Simulation summary

1. SnGe2SiO8 (No. 6): DFT (PBE) volume 10.0 Å³/atom
2. NbMoN2 (niobium molybdenum nitride) (No. 25): r2SCAN meta-GGA lattice constant a 2.856 Å, lattice constant b 2.907 Å, lattice constant c 5.036 Å
3. lead(II) oxide, freestanding sheet: HSE06 hybrid DFT ionization potential 5.25 eV
4. Ti3SnO8 (titanium tin oxide) (No. 148): LAK (remark: doubtful: it includes the strain energy of another functional's geometry) energy of mixing from SnO2 and TiO2 in the Pa-3 structure 5.717 meV/atom
5. Al8P4Sb3As (No. 160): DFT (PBEsol) electron effective mass 0.33 m_e
6. ZrSi2 (Fddd), (110) surface, 11.0 Å film: PET-OMAD-S (machine-learned potential) surface energy 2.02 J/m2
7. (11-20) ordered Ga0.5Al0.5N surface (No. 160), 4.7 Å thick layer: WC electron affinity 4.07 eV
8. HfTi3N4 (C2/m), (010) surface, 4.6 Å film: r2SCAN meta-GGA work function 3.21 eV
9. Sr-In compound SrIn2, (10-10) slab, thickness of about 9 Å, with substitution of the outermost In by Mg: DFT (PBE) work function 2.93 eV
10. ThGa2 (P6/mmm), Ta substituting for Th, 1 in 8: r2SCAN meta-GGA lattice constant a 4.222 Å, lattice constant c 4.162 Å, mean distance from the doped site to its 12 nearest neighbours 3.134 Å, change in volume per atom -3.497 %
11. ordered SnS0.5Se1.5 (No. 11): r2SCAN meta-GGA (remark: doubtful: it includes the strain energy of another functional's geometry) formation energy -0.44 eV/atom
12. Zr4TaC5 (zirconium tantalum carbide) (No. 139): DFT (PBEsol) lowest optical phonon at the zone centre (negative if imaginary) 111.0 cm⁻¹